DFT results

LiWO2 in P-1, no. 2 / r2SCAN meta-GGA / bulk modulus K: 170 GPa
Cs2ScInF6 in Fm-3m, no. 225 / r2SCAN meta-GGA / bulk modulus K: 38 GPa
Mn5Co6Al in Cmmm, no. 65 / r2SCAN meta-GGA / bulk modulus K: 204 GPa
Dy2NiGe6 in Cmce, no. 64 / r2SCAN meta-GGA / bulk modulus K: 99 GPa
KNi2P4 in I4/mmm, no. 139 / DFT (PBEsol) / bulk modulus K: 103 GPa
TlCu2SiSe4 in I-42m / r2SCAN+rVV10 / bulk modulus K: 49 GPa
CoNiSi in Pmc2_1, no. 26 / r2SCAN meta-GGA / bulk modulus K: 222 GPa
strontium indium sulfide (SrIn2S4) in Fddd, no. 70 / r2SCAN+rVV10 / bulk modulus K: 41 GPa
Li2Hf3Te7 in R3, no. 146 / r2SCAN+rVV10 / bulk modulus K: 30 GPa
Hf3Pt2CuInSn2 in Imm2, no. 44 / r2SCAN meta-GGA / bulk modulus K: 137 GPa
Al5GeSe4 in P-3m1, no. 164 / r2SCAN meta-GGA / bulk modulus K: 23 GPa
CsNaLiBi in P-3m1 / r2SCAN+rVV10 / bulk modulus K: 14 GPa